Calculated properties

We ran r2SCAN molecular dynamics on the recoil ejection of F from the surface of reconstructed amorphous HfO2 with F (PKA: outermost F with 1 F–Hf bond to the surface, E_PKA = 7.929 eV, direction: outward normal, cell: 1.19 nm², temperature: 0 K, one trajectory) (remark: the fragment may still share charge with the slab where its flight was stopped; a learned potential made the glass) and found that its gain in potential energy (at 6.23 fs) is 1.63 eV, its gain in potential energy (at 13.47 fs) is 3.40 eV, its gain in potential energy (at 20.51 fs) is 4.43 eV, its gain in potential energy (at 30.24 fs) is 5.31 eV, its gain in potential energy (at 41.34 fs) is 5.81 eV and its gain in potential energy (at 51.42 fs) is 6.05 eV.
We ran r2SCAN molecular dynamics on the recoil ejection of Si2HCl3 from the surface of p(2×2)-reconstructed Si(100) slab (initially adsorbate-free, tilted dimers) with HCl added at an areal density of 6.8 nm⁻² (single 23.22 eV recoil event, entire Si2HCl3 fragment knocked perpendicularly away from the surface, initially held by 2 Si–Si bonds with its Si atom 3.16 Å lower than the highest atom, lateral cell area 1.18 nm², 0 K) and found that its gain in potential energy (at 9.87 fs) is 0.79 eV, its gain in potential energy (at 20.24 fs) is 2.19 eV, its gain in potential energy (at 30.69 fs) is 3.50 eV, its gain in potential energy (at 41.23 fs) is 4.69 eV, its gain in potential energy (at 51.91 fs) is 5.64 eV and its gain in potential energy (at 64.59 fs) is 6.39 eV.